r2SCAN+rVV10 on r2SCAN geometries run on an extra Na atom in amorphous SiBCN with 8% H, Fermi level at mid-gap (remark: not checked against measurements; the glass is a bond-switching model; the guest binds to a flaw of the glass in some cells) finished: most stable charge state = 1 e
PBEsol on r2SCAN geometries run on single interstitial Al atom in a-Y2O3, Fermi level at the middle of the band gap (remark: not checked against measurements; a learned potential made the glass) finished: most stable charge state = 3 e
r2SCAN+rVV10 on r2SCAN geometries run on single interstitial La atom in a-SiO2, Fermi level at the middle of the band gap (remark: not checked against measurements; a learned potential made the glass) finished: most stable charge state = 1 e
HSE06 on r2SCAN geometries run on elemental silicon [Fd-3m], substitutional B on the Si site at the 90° Shockley partial dislocation, Burgers vector 1/6⟨112⟩, line along ⟨110⟩, glide plane (111), core structure: glide set, with the single-period reconstruction, one defect per 15.4 Å of line (remark: not checked against measurements) finished: most stable charge state (at the core, Fermi level at mid-gap) = -1 e, most stable charge state (in the bulk, Fermi level at mid-gap) = -1 e
HSE06 on r2SCAN geometries run on carborundum [F-43m], Al dopant on the Si sublattice at the C-core Lomer dislocation (pure edge), Burgers vector 1/2⟨110⟩, line along ⟨110⟩, glide plane (001), core structure: 5/7 ring, one defect per 12.3 Å of line (remark: not checked against measurements; the crystal between the cell's cores is strongly sheared) finished: most stable charge state (at the core, Fermi level at mid-gap) = -1 e, most stable charge state (in the bulk, Fermi level at mid-gap) = -1 e
HSE06 on r2SCAN geometries run on single interstitial Ru atom in a-Ga2O3, Fermi level at the middle of the band gap (remark: not checked against measurements; a learned potential made the glass) finished: most stable charge state = 3 e
HSE06 on r2SCAN geometries run on single interstitial Al atom in a-WO3, Fermi level at the middle of the band gap (remark: not checked against measurements; a learned potential made the glass) finished: most stable charge state = 3 e
PBEsol on r2SCAN geometries run on an extra Mo atom in amorphous Nb2O5, Fermi level at mid-gap (remark: not checked against measurements; a learned potential made the glass) finished: most stable charge state = 6 e
DD-PBE0 on r2SCAN geometries run on single interstitial Na atom in a-Al2SiO5, Fermi level at the middle of the band gap (remark: not checked against measurements; a learned potential made the glass) finished: most stable charge state = 1 e
r2SCAN+rVV10 on r2SCAN geometries run on single interstitial K atom in a-Y2O3, Fermi level at the middle of the band gap (remark: not checked against measurements; a learned potential made the glass) finished: most stable charge state = 1 e
HSE06 on r2SCAN geometries run on GaAs [F-43m], Si on Ga's site at the Ga core of the 90° Shockley partial, Burgers vector 1/6⟨112⟩, line along ⟨110⟩, glide plane (111), core structure: glide set, with the double-period reconstruction, one defect per 16.0 Å of line (remark: not checked against measurements) finished: most stable charge state (at the core, Fermi level at mid-gap) = 1 e, most stable charge state (in the bulk, Fermi level at mid-gap) = 1 e
r2SCAN+rVV10 on r2SCAN geometries run on one additional Cu atom in a densified amorphous SiO2 network, Fermi level at the middle of the band gap (remark: not checked against measurements; the glass is a bond-switching model) finished: most stable charge state = 1 e